Computed values

Task: estimate the DFT-r2SCAN result for a random alloy of CaSn0.75Ru0.25O3 (space group Pnma).
Answer: volume 12 Å³/atom

Task: estimate the DFT-r2SCAN result for a random solid solution of AlP0.969N0.031 (space group F-43m).
Answer: volume 20 Å³/atom